First-principles data

r2SCAN predicts that Fe₃Si₂ (R3̄m) (-2.25% (0001) biaxial strain) has a density of electronic states g(E) within roughly 0.2 eV on either side of the Fermi level of 0.519 states/eV per atom, a DOS spin polarization near EF of -14.97 % and a maximum site-projected spin moment of 2.148 μB. M06-SX gives Ga₂AlN₂P (P3m1) (at 20 GPa) a density of electronic states g(E) within roughly 0.2 eV on either side of the Fermi level of 0.054 states/eV per atom.